Computed values

We ran transition-state theory on optB88-vdW//r²SCAN+rVV10 on the reaction Si-H* + SiH3Cl → Si-SiH3* + HCl on Si(100)-(2×1) with H-Si-Si-H surface dimers (one H per dimer atom) (A = 1.18 nm², P = 10 Pa) (remark: r2SCAN+rVV10 missed its lab check on sticking probabilities; with estimated vibrations) and found that its log10 of the rate constant of the reaction from the adsorbed state in s⁻¹ (250 °C) is -3.7.
We ran transition-state theory on optB88-vdW//r²SCAN+rVV10 on the reaction O-[C3H9Si]* + HfCp(NMe2)3 → O-Hf(C5H5)(NMe2)2* + [C3H9Si]NMe2 (HfCp(NMe2)3 = (cyclopentadienyl)tris(dimethylamido)hafnium) at a full inhibitor layer of (dimethylamino)trimethylsilane (bound by SiMe3(NMe2) + H* → SiC3H9* + C2H7N; 2.8 per nm²) on a-SiO2 slab with 4.1 surface OH per nm² (A = 1.45 nm², P = 10 Pa) (remark: not checked against measurements; an unconfirmed saddle; one patch of a glass that a learned potential made; the slab has a lower form; with estimated vibrations) and found that its log10 of the rate constant of the reaction from the adsorbed state in s⁻¹ (250 °C) is -17.1.
When the reaction [C2H5O]* + Ru(EtCp)2 → EtCp* + [C2H5O]Ru(EtCp) (Ru(EtCp)2 = bis(ethylcyclopentadienyl)ruthenium) at a full inhibitor layer of ethanol (bound by EtOH → C2H5O* + ½ H2; 5.7 per nm²), less one molecule per cell, on bare (0001) face of ruthenium (A = 1.57 nm², P = 10 Pa) is calculated with transition-state theory on rev-vdW-DF2//r²SCAN+rVV10 (remark: not checked against measurements; from a constrained structure, not a true saddle; with estimated vibrations), the log10 of the rate constant of the reaction from the adsorbed state in s⁻¹ (250 °C) is -15.0.
We ran transition-state theory on rev-vdW-DF2//r²SCAN+rVV10 on the reaction N-[C4H8O]* + Hf(NMe2)4 → N-Hf(NMe2)3* + [C4H8O]NMe2* (Hf(NMe2)4 = tetrakis(dimethylamido)hafnium) at a full inhibitor layer of butanal (bound by butanal → C4H8O*; 0.9 per nm²) on amorphous Si3N4 with surface densities of 4.3 NH2 and 4.3 NH per nm² (A = 1.16 nm², P = 10 Pa) (remark: not checked against measurements; its edge-sharing tetrahedra may be unusually reactive; one patch of a glass that a learned potential made; the slab has a lower form; with estimated vibrations) and found that its log10 of the rate constant of the reaction from the adsorbed state in s⁻¹ (250 °C) is -8.2.
We ran transition-state theory on HSE06-D3(BJ)//r²SCAN+rVV10 on the reaction [C2H5O]* + Hf(NMe2)4 → NMe2* + [C2H5O]Hf(NMe2)3 (Hf(NMe2)4 = tetrakis(dimethylamido)hafnium) at a full inhibitor layer of ethanol (bound by EtOH + OH* → C2H5O* + H2O; 5.9 per nm²), less one molecule per cell, on a-HfO2 slab with 6.7 surface OH per nm² (A = 1.19 nm², P = 10 Pa) (remark: not checked against measurements; a higher saddle may lie on the way; an unconfirmed saddle; one patch of a glass that a learned potential made; with estimated vibrations) and found that its log10 of the rate constant of the reaction from the adsorbed state in s⁻¹ (250 °C) is -14.8.
We ran transition-state theory on HSE06-D3(BJ)//r²SCAN+rVV10 on the reaction [C6H5N]H* + HfCl4 → [C6H5N]HfCl3* + HCl at a full inhibitor layer of aniline (bound by aniline + OH* → C6H6N* + H2O; 2.3 per nm²) on hydroxylated (-111) surface of monoclinic ZrO2, with 4.5 bridging OH groups per nm² (A = 1.33 nm², P = 10 Pa) (remark: not checked against measurements; a higher saddle may lie on the way; from a constrained structure, not a true saddle; the true top may be higher; with estimated vibrations) and found that its log10 of the rate constant of the reaction from the adsorbed state in s⁻¹ (250 °C) is 2.1.
When the reaction O-H* + Ru(EtCp)2 → O-Ru(EtCp)* + EtCpH (Ru(EtCp)2 = bis(ethylcyclopentadienyl)ruthenium) at a full inhibitor layer of acetylacetone (enol) (bound by Hacac + OH* → C5H7O2* + H2O; 3.6 per nm²) on amorphous Al2O3 with 7.2 OH per nm² (1.11 nm² cell, gas at 10 Pa) is calculated with transition-state theory on rev-vdW-DF2//r²SCAN+rVV10 (remark: not checked against measurements; crowded by its periodic images; from a constrained structure, not a true saddle; one patch of a glass that a learned potential made; the slab has a lower form; with estimated vibrations), the log10 of the rate constant of the reaction from the adsorbed state in s⁻¹ (250 °C) is -32.9.
We ran transition-state theory on rev-vdW-DF2//r²SCAN+rVV10 on the reaction InMe3 → InMe2* + Me* (InMe3 = trimethylindium) at a full inhibitor layer of aniline (bound by aniline → C6H6N* + ½ H2; 2.6 per nm²) on bare (110) face of molybdenum (A = 1.54 nm², P = 10 Pa) (remark: not checked against measurements; an unconfirmed saddle; its electronic state is in doubt; with estimated vibrations) and found that its log10 of the rate constant of the reaction from the adsorbed state in s⁻¹ (250 °C) is -6.9.